According to ωB97M-V/C-PCM//B3LYP-D4, the aqueous-phase reaction of OH⁻ with Si(SiH3)F2-SiH3 (Si cluster model) that breaks the Si-Si bond (1 extra explicit H2O, 1 M etchant, associative mechanism) (remark: this method missed its lab check; with so few waters the barrier may be far off) has an activation free energy at 25 °C (largest rise from the reactants or any earlier minimum) of 32.6 kJ/mol and a log10 of the per-bond transition state theory rate in s⁻¹ at 25 °C in 1 M etchant of 7.1.
At the r²SCAN+rVV10 level, the etch step Cl(g) → Cl (on the site's own Si), with the surface's Si-Si and Si-Si (the named bond) parted, and Si-Cl formed (the first reaction of Cl• near the Si-Si back bond of (*Si)2SiCl2; once the site has reacted with 1 Cl2) on Si(111) terminated with one Cl per outermost Si atom (1.15 nm² surface cell) (remark: this method missed its lab check on barriers; an adsorbed atom starts beneath the surface; another bond may react more easily; includes the strain of a crowded layer; its electronic state is in doubt; semilocal DFT tends to lower or remove radicals' barriers) shows a transition-state energy relative to the final state, ETS − EFS of 2.53 eV.
According to r²SCAN-D4/SMD//B3LYP-D4, F⁻-induced Si–N bond scission in SiF3-NHSiF3 (a cluster representing silicon nitride) in water (explicit solvation by 3 further H2O, 1 mol dm⁻³ etchant, by an associative mechanism) (remark: this method missed its lab check) has an activation free energy from the separated reactants to the first transition state (Si–F bond formation) at 25 °C of 13.2 kJ/mol, a G_rel of the 1st intermediate (adduct, T = 25 °C, referenced to separated reactants) of -53.7 kJ/mol, a Gibbs free energy of TS2 (Si–O bond formation) relative to the separated reactants at 25 °C of -31.4 kJ/mol, a Gibbs free energy change from the separated reactants to the second intermediate, an adduct, at 25 °C of -39.8 kJ/mol, a ΔG(separated reactants → TS3) at 25 °C with 3 H transfers in TS3 of -12.1 kJ/mol and a Gibbs free energy change for forming the third intermediate (adduct) from the isolated reactants at 25 °C of -53.0 kJ/mol.
At the level of a collision-limit estimate on r²SCAN-D4//PBE0-D3(BJ), the gas-phase reaction TiCp(OMe)3 → Ti(OMe)3 + Cp (remark: not checked against measurements) shows a log10(k∞,max/s⁻¹) at 200 °C of -12.2, a log10(k∞,max/s⁻¹) at 300 °C of -6.4 and a log10(k∞,max/s⁻¹) at 400 °C of -2.3.
At the RPBE//r²SCAN+rVV10 level, the reaction H2S(g) → S(surface) + H2(g) on initially bare Ru(10-10), after adsorbing 6.5 S per nm² (0.92 nm² cell) (remark: r2SCAN+rVV10 missed its lab check; r2SCAN+rVV10's magnetism here may be an artefact) shows a mean reaction energy between zero coverage and this coverage of -2.03 eV.
According to DD-RSH-CAM, a substitutional gold impurity at the zinc site in ordered ZnSe0.25S0.75 (space group P-43m, no. 215) (atomically ordered alloy) (remark: spin-orbit coupling matters here, and is left out; less sure for a partly filled d or f shell; this method missed its lab check) has a trap level Et − Ev (+1/0) of 0.55 eV, a trap depth Ec − Et (+1/0) of 3.15 eV, a trap level Et − Ev (0/−1) of 1.32 eV and a trap depth Ec − Et (0/−1) of 2.38 eV.
According to harmonic transition-state theory on r²SCAN+rVV10//rev-vdW-DF2, H transfer to the surface (Co(CH2CHCH2)(CO)3* → Co(CH2CHCH)(CO)3* + H*) on the Si-terminated CoSi2(111) slab with a preadsorbed Co layer of 6.1 atoms nm⁻² (surface cell area 1.49 nm²) (remark: the same calculation in rev-vdW-DF2 missed its lab check on clean surfaces' barriers; a bond is so stretched that an adsorbate may be little more than its pieces; may include the slab's own magnetism; may be too fast, as any rise to the separated fragments isn't counted; further bonds break past the saddle) has a log10 of the forward rate coefficient in s⁻¹ at 200 °C of -1.6, a log10 of the forward rate coefficient in s⁻¹ at 300 °C of 1.0 and a log10 of the forward rate coefficient in s⁻¹ at 400 °C of 2.8.
At the r²SCAN+rVV10 level, the band of the Al-O stretch of OH bonded to Al (2 modes per cell) at the reacting site after the step O-H* + HfCl4 → O-HfCl3* + HCl on AlN(10-10) with 1 ML OH atop surface Al and 1 ML H atop surface N (one per site) (cell area 0.9 nm²) (remark: the product may have lower forms) shows a harmonic wavenumber of the lowest mode in the band of 800 cm⁻¹ and a highest harmonic normal-mode frequency within the band of 825 cm⁻¹.
At the r²SCAN+rVV10 level, the etch step *AlBr + HBr(g) → *AlBr-Br + H (on 1 Br) (HBr splitting its H-Br bond; once the site has reacted with 1 HBr) on bare a-Al2O3 (before the step the site Al has bonds of 1.71, 1.79 and 1.82 (to O) and 2.27 Å (to Br), 1.11 nm² slab cell) (remark: not checked against measurements; one patch of a glass that a learned potential made; other bonds change too) shows an energy change for the same dissociation from isolated reactants to the lowest-energy product found, in any bonding arrangement of -0.33 eV.
At the r²SCAN + one-dimensional multiphonon theory with HSE06 coupling level, a substitutional fluorine impurity at the oxygen site in zirconium orthosilicate (space group I41/amd, no. 141) (spin magnetic moments of 1 and 0 μB in charge states 0 and -1, respectively, metastable in charge state 0) (remark: one charge is never the lowest (negative U); near or past the s-wave limit, so it only shows fast capture; such values missed their lab check badly, and real capture can be far faster) shows an electron capture cross section by direct multiphonon emission at 300 K for the defect in charge state 0 of 1.8e-14 cm².
According to r²SCAN+rVV10//rev-vdW-DF2, the reaction Ni(iPr-dad)2* → Ni(CH3CH(CH3)NCHCHNC(CH3)CH3)(iPr-dad)* + H* on Al/Ni-terminated NiAl(110) precovered with 8.5 H per nm² (1.64 nm² cell, iPr-dad: 1,4-diisopropyl-1,4-diazabutadiene) (remark: the same calculation in rev-vdW-DF2 missed its lab check on clean surfaces' barriers) has an activation energy from the adsorbed reactant of 0.53 eV and a transition-state energy relative to that on the clean surface, both referenced to the gas phase of 0.47 eV.
At the r²SCAN-D4//ωB97X-D3(BJ) level, gaseous Cu(Me-amd)2⁺ (triplet, cation of: bis(N,N'-dimethylacetamidinato)copper) (remark: the singlet is spin-contaminated, so the true gap is probably about twice this; a ground state's spin is unsure) shows an electronic energy of the singlet state with respect to the triplet state of -0.04 eV.
According to rev-vdW-DF2, the reaction Cu(P(CH3)3)(Cp)* → Cu(Cp)* + P(CH3)3* on Al-terminated θ-CuAl2(001) precovered with 6.6 CH3 per nm² (1.83 nm² cell) (remark: this method missed its lab check on clean surfaces' barriers; the surface itself rearranges; the layer rearranges into a higher form than its reference, and a lower one may exist; it binds differently on the clean surface) has a transition-state energy relative to that on the clean surface, both referenced to the gas phase of 1.58 eV.
At the RPBE//rev-vdW-DF2 level, dissociation of adsorbed HCOOH into adsorbed HCO and OH on Mo(321) with 2.4 cyclopentadienyl (Cp) per nm² already adsorbed (surface cell area 1.67 nm²) (remark: the layer has a lower arrangement that the search missed; the clean surface's cell may differ in width) shows a transition-state energy relative to that on the clean surface, both referenced to the gas phase of 0.15 eV.
According to r²SCAN + transition-state theory, interstitial H in amorphous In-Si-O with an In/Si atomic ratio of 14/1 (152-atom supercell, sample 5) (remark: a learned potential made the glass; the activation energy is too high, to judge by measurements on In-Ga-Zn oxides) has a log₁₀(D / cm² s⁻¹) in charge state +1 at 100 °C of -19.4, a log₁₀(D / cm² s⁻¹) in charge state +1 at 200 °C of -15.7, a log₁₀(D / cm² s⁻¹) in charge state +1 at 300 °C of -13.3 and a log₁₀(D / cm² s⁻¹) in charge state +1 at 400 °C of -11.6.
At the ωB97M-V//r²SCAN+rVV10 level, the reaction Ga* + F* + C2H6(g) → Ga(C2H5)* + HF(g) at a top Ga atom (originally bonded to 3 N and 3 F) on GaN(0001) with 0.75 ML F (relative to top-layer Ga) (1.40 nm² surface cell) (remark: not checked against measurements; the polar slab has an unscreened field) shows a reaction energy of ligand uptake of 0.73 eV.
According to rev-vdW-DF2 with HSE06 band edges, a substitutional scandium impurity at the zinc site in ordered Mg0.5Zn0.5O (space group Pmc21, no. 26) (ordered alloy, chemical potentials referenced to the elemental phases) (remark: not checked against measurements) has a defect formation energy E^f for a mid-gap Fermi level of -5.08 eV and a thermodynamically stable charge state at EF = E_VBM + Eg/2 of 1 e.
At the r²SCAN+rVV10 on rescaled r²SCAN geometries level, the V_W–N complex in tungsten carbide (space group P-6m2, no. 187) (remark: not checked against measurements) shows a log₁₀ cv for 50% N trapping at 100 °C (cv in vacancies per host atom) of -63.4, a log₁₀ cv for 50% N trapping at 400 °C (cv in vacancies per host atom) of -35.7 and a log₁₀ cv for 50% N trapping at 800 °C (cv in vacancies per host atom) of -22.8.
According to LAK on r²SCAN geometries, a Zn atom (bonded to 4 O; 3.27 Å from the defect) at an O vacancy with one H 4.1 Å away (charge -1; as H on metal; the missing O was bonded to 1 In and 3 Zn; the metals nearest to the vacant site are In at 1.4 Å, Zn at 1.8 Å, Zn at 2.1 Å, Zn at 2.7 Å and Zn at 3.3 Å) in In-Zn-O in the amorphous phase (In:Zn at. ratio 1:3) (remark: such values missed their lab check; a learned potential made the glass; it may ionize in a larger cell; metals trap two of the electrons, and in HSE06 such forms are almost never as stable as charge +1) has a ⁶⁷Zn quadrupole coupling constant (C_Q) of 20.0 MHz.
At the hybrid DFT (HSE06) level, Mg on Ga's site with added H near the interface of pseudomorphic Al0.25Ga0.75N on GaN(0001) (4.0 Å into the Al0.25Ga0.75N from interface 1, the Ga face, (0001), of GaN against Al0.25Ga0.75N) (remark: one site in one model) shows a net spin magnetic moment in charge state 0 of 0.00 Bohr magnetons.
At the r²SCAN + T-matrix and Boltzmann transport level, an interstitial titanium atom in gallium(III) arsenide (1 × 10^20 defects per cm^3, each with charge +1 and 3 unpaired electrons, no phonon scattering by free carriers) (remark: this method missed its lab check on dopants that give free carriers; the defect's scattering is probably a little low; leaves out scattering by the defect's spin or reorientation) shows a phonon thermal conductivity at 300 K with mean free paths limited to 20 nm by boundary scattering of 5.31 W/mK, a phonon thermal conductivity at 300 K with mean free paths limited to 100 nm by boundary scattering of 10.6 W/mK and a phonon thermal conductivity at 300 K with mean free paths limited to 1000 nm by boundary scattering of 19.4 W/mK.
According to RPBE ΔSCF on r²SCAN+rVV10 geometries, a C atom (in C2H6N; bonded to 3 H and N; one of 2 alike) of the adsorbed product of the step Ti(NMe2)4 → Ti(NMe2)3* + NMe2* on pristine nickel (111) substrate (surface coverage 1.20 nm⁻²) (remark: its lab check passed, but had no case like this; the product may have lower forms) has a C 1s core-level binding energy relative to EF (calibrated against one experimental peak) of 285.01 eV.
At the r²SCAN+rVV10 on rescaled rev-vdW-DF2 geometries level, diffusion of subsurface O toward the Al/Ru-terminated RuAl(110) surface (weakest-bound O_ads of 4 per cell (5.3 atoms nm⁻²), starting 2.15–4.3 Å below the surface and ending in the first 2.15 Å below it, both at minimum-energy sites, coadsorbates staying on the surface) (remark: not checked against measurements; the slab may have a lower magnetic state) shows an overall activation barrier Ea (not ZPE-corrected) of 1.24 eV.
According to HSE06 ΔSCF on r²SCAN+rVV10 geometries, an N atom (in C4H13N2OTi; bonded to 2 C and Ti; one of 2 alike) of the adsorbed product of the step O-Ti(NMe2)3* + OH → O-Ti(NMe2)2(OH)* + NMe2 (earlier: Ti(NMe2)4 binds at O-H and loses NMe2 as HNMe2) on hydroxylated anatase TiO2 (001) facet with 4.7 singly coordinated OH groups per nm² (surface coverage 0.78 nm⁻²) (remark: its lab check passed, but had no case like this; the real surface's full reconstruction is left out; the product may have lower forms) has a N 1s BE (vs. E_vac of the adsorbate-free surface, one-point calibration to experiment) of 402.90 eV.
At the r²SCAN on HSE06 geometries level, Sb on Sn's site next to Zn on Sn's site in rutile SnO2 (space group P42/mnm) (charge +1, spin 1, about C1 symmetry, nucleus: Sn with 6 O at 2.03 to 2.08 Å, 4.68 Å from the atom with the most spin) (remark: the isotropic part lacks core polarization) shows a Fermi contact term of the ¹¹⁹Sn hyperfine interaction of 26.6 MHz and an anisotropic ¹¹⁹Sn hyperfine coupling constant b (A∥ = a + 2b) of 0.15 MHz.
According to DFT (r2SCAN), potassium diffusion via vacancies in titanium trialuminide (space group I4/mmm, no. 139) (substitutional on the Al site, paired with V_Al) (remark: this method missed its lab check) has an activation energy of diffusion at a fixed vacancy concentration of 0.90 eV.
According to DFT (r2SCAN), an O atom (bonded to 2 In and 1 Ga; 4.00 Å from the defect) at an O vacancy (charge +2; the missing O was bonded to 2 In and 1 Ga; nearest metals In at 2.3 Å, Ga at 2.3 Å, In at 2.4 Å, Ga at 3.2 Å and In at 3.4 Å) in amorphous In-Ga oxide (In:Ga = 3:1) (remark: not checked against measurements; a learned potential made the glass; includes a lasting rearrangement of the glass; without the cell's charged background, about 0.2 eV higher per unit of positive charge; with the core hole its sign may differ) has an initial-state O 1s core-level shift (CLS) from the mean O binding energy in the defect-free film of 0.04 eV and an O 1s binding energy shift in the initial-state approximation, relative to the same atom without the defect of 0.12 eV.
According to r²SCAN-D4/SMD//B3LYP-D4, aqueous H2O2 oxidation of the Si–H bond in the SiGe model cluster SiH(GeH3)(OH)–H (3 more waters included explicitly, 1 mol dm⁻³ etchant, oxidation proceeds stepwise) (remark: this method missed its lab check) has a free energy of the pre-reaction complex with respect to the isolated reactants at 25 °C of 17.6 kJ/mol, a relative Gibbs energy of the intermediate adduct (25 °C, separated reactants taken as zero) of 63.6 kJ/mol, a free energy of the second transition state (H–O bond forming, Si–H and O–O bonds breaking, hydrogen transfer) with respect to the isolated reactants at 25 °C of 70.0 kJ/mol and a ΔG(separated reactants → product complex) at 25 °C of -430.6 kJ/mol.
At the RPBE at r²SCAN's lattice level, a complex of a substitutional carbon impurity at the oxygen site and a substitutional gallium impurity at the zirconium site in monoclinic zirconium dioxide (charge +1, at a 3-fold site of O, C1 symmetry, local vibrational mode: the 2nd highest of 2, an asymmetric O-C-O stretch) (remark: its lab check passed, but had no case like this; the structure may be metastable in r2SCAN) shows a harmonic frequency ω of 875 cm⁻¹.
According to HISS, a normally bonded Si-N pair near the polar-face 4H-SiC/nitrided SiO2 interface (0.3 Å into the amorphous SiO2 from interface 1, the Si face, (0001), of 4H-SiC against nitrided SiO2, total charge 0, reaction: among the atoms of Si-N + HCl, a step that breaks Si-C and Cl-H and forms Si-Cl, Si-C and N-H) (remark: one path at one site in one model; not checked against measurements) has a final-state energy relative to the isolated neutral site and gas-phase HCl of 0.44 eV.
According to DFT (r2SCAN), an O atom (bonded to 1 In and 2 Ga; 3.38 Å from the defect) at interstitial H (charge -1; as H on metal; nearest metals In at 1.8 Å, Ga at 2.5 Å, Ga at 2.7 Å, Ga at 2.9 Å and Ga at 3.0 Å) in In-Ga-O in the amorphous phase (In:Ga at. ratio 1:5) (remark: not checked against measurements; a learned potential made the glass; usually not the lowest form at this charge; without the cell's charged background, about 0.2 eV higher per unit of positive charge; with the core hole its sign may differ) has an initial-state O 1s core-level shift (CLS) from the mean O binding energy in the defect-free film of -0.12 eV and an O 1s binding energy shift in the initial-state approximation, relative to the same atom without the defect of 0.06 eV.
At the DFT (r2SCAN) level, an O atom (bonded to 1 In, 1 Ga and 1 Zn; 2.92 Å from the defect) at an O vacancy with one H 3.9 Å away (charge +1; as H on metal; the missing O was bonded to 1 In and 3 Zn; the metals nearest to the vacant site are Zn at 2.0 Å, Zn at 2.1 Å, Zn at 2.4 Å, In at 2.5 Å and In at 3.0 Å) in a-In–Ga–Zn–O with cation ratio In:Ga:Zn = 3:1:1 (remark: not checked against measurements; a learned potential made the glass; without the cell's charged background, about 0.2 eV higher per unit of positive charge; with the core hole its sign may differ) shows an initial-state O 1s core-level shift (CLS) from the mean O binding energy in the defect-free film of -0.55 eV and an O 1s binding energy shift in the initial-state approximation, relative to the same atom without the defect of 0.24 eV.